| formula | space group | method | compression modulus [GPa] | expt. |
|---|---|---|---|---|
| CdMg₄S₃Se₂ | R3m, no. 160 | PET-MAD-S 1.6 (machine-learned potential) | 54 | - |
| wurtzite indium(III) nitride | P6₃mc, no. 186 | PBE+D3(BJ) | 127 | bulk modulus 125 GPa (wurtzite, X-ray diffraction) |